{"compound": "β-Si3N4(0001) surface with 6.0 NH2/nm² and 6.0 NH/nm²", "system": "reaction N-SiH2(NH2)* + NH3 → N-SiH(NH2)2* + H2 (co-reactant's ligand exchange; following N-H* + SiH2(NEt2)2 → N-SiH2(NEt2)* + HNEt2 and then N-SiH2(NEt2)* + NH3 → N-SiH2(NH2)* + HNEt2; the grafted Si is bonded to one NH of the surface), 1.50 nm² cell", "method": "transition-state theory on r2SCAN+rVV10", "remark": "this method missed its lab check on barriers", "log10 of the rate constant of crossing the barrier in s⁻¹ (from the adsorbed state, 300 °C)": -1.7, "log10 of the rate constant of crossing the barrier in s⁻¹ (from the adsorbed state, 400 °C)": 0.2}
{"compound": "amorphous SiO2 with 4.1 × 10¹⁴ OH groups/cm²", "system": "reaction O-H* + O-SnMe3* → (O)2SnMe2* + CH4 (later ligand exchange; following O-H* + SnMe4 → O-SnMe3* + CH4; the grafted Sn is bonded to one O of the surface), 1.45 nm² cell", "method": "transition-state theory on rev-vdW-DF2//r2SCAN+rVV10", "remark": "r2SCAN+rVV10 missed its lab check on barriers; may be largely strain; one patch of a glass that a learned potential made", "log10 of the rate constant of crossing the barrier in s⁻¹ (100 °C)": -6.0, "log10 of the rate constant of crossing the barrier in s⁻¹ (200 °C)": -2.4, "log10 of the rate constant of crossing the barrier in s⁻¹ (300 °C)": 0.0, "log10 of the rate constant of crossing the barrier in s⁻¹ (400 °C)": 1.6}
{"compound": "Ge(111), with one H on each top Ge atom", "system": "etch step (*Ge)SiH2Cl + HF(g) + H2O(g) → *GeH + H2O(g) + SiH2ClF(g) (HF breaking the last Si-Ge back bond, with H2O as the proton's relay), 1.25 nm² cell", "method": "transition-state theory on r2SCAN+rVV10", "remark": "this method missed its lab check on barriers", "log10 of the rate constant of crossing the barrier in s⁻¹ (from the adsorbed state, 25 °C)": -4.9, "log10 of the rate constant of crossing the barrier in s⁻¹ (from the adsorbed state, 250 °C)": 1.1, "log10 of the rate constant of crossing the barrier in s⁻¹ (from the adsorbed state, 600 °C)": 4.2}
{"compound": "otherwise H-covered Si(001)-2×1", "system": "reaction AsHC(CH3)3* → AsH2* + CH2C(CH3)2(g) (β-hydride elimination; the group's β H atom goes to the As atom that bore the alkyl) at the two atoms of one dimer (Si-AsHC(CH3)3 and Si-H), 2.36 nm² cell", "method": "transition-state theory on r2SCAN+rVV10", "remark": "not checked against measurements; a lower path may exist; a spin crossing wasn't calculated; a structure isn't fully relaxed; the saddle may be that of another motion", "log10 of the rate constant of crossing the barrier in s⁻¹ (400 °C)": 2.8, "log10 of the rate constant of crossing the barrier in s⁻¹ (600 °C)": 6.4, "log10 of the rate constant of crossing the barrier in s⁻¹ (800 °C)": 8.6, "log10 of the rate constant of crossing the barrier in s⁻¹ (1000 °C)": 10.2}
{"compound": "otherwise H-covered Si(001)-2×1, with its top layer of Ge", "system": "reaction Ga(C2H5)2* → GaH(C2H5)* + C2H4(g) (β-hydride elimination; the group's β H atom goes to the Ga atom that bore the alkyl) at the two atoms of one dimer (Ge-Ga(C2H5)2 and Ge-H), 2.36 nm² cell", "method": "transition-state theory on HSE06-D3(BJ)//r2SCAN+rVV10 with a CCSD(T) cluster correction", "remark": "not checked against measurements", "log10 of the rate constant of crossing the barrier in s⁻¹ (400 °C)": 1.9, "log10 of the rate constant of crossing the barrier in s⁻¹ (600 °C)": 4.3, "log10 of the rate constant of crossing the barrier in s⁻¹ (800 °C)": 5.8, "log10 of the rate constant of crossing the barrier in s⁻¹ (1000 °C)": 6.8}